DFT results

Within PET-OMat-S (machine-learned potential), Ti2ZrHfO8 [P2] is found to have a mixing energy relative to ZrTiO4 and HfTiO4 in the Pnc2 structure of 0.404 meV per atom.